DFT results

Within LAK on r2SCAN geometries, an O atom (of a hydroxyl; neighbours In at 2.12 Å (which has 6 O), In at 2.13 Å (6 O); H at 0.963 Å; 0.96 Å from the defect) at interstitial H (charge +1; as a hydroxyl; nearest metals In at 2.6 Å, In at 2.7 Å, Ga at 3.0 Å, Ga at 3.0 Å and Zn at 3.4 Å) in InGaZnO4 in the amorphous state (remark: such values missed their lab check; a learned potential made the glass; the sign means little, as η is near 1) is found to have a ¹⁷O quadrupolar coupling constant C_Q of -7.76 MHz and an EFG asymmetry parameter η of 0.76.